PET-MAD-S 1.6 (machine-learned potential) run on 3C-carborundum (F-43m) finished: energy relative to the R3m structure = -2.11 meV/atom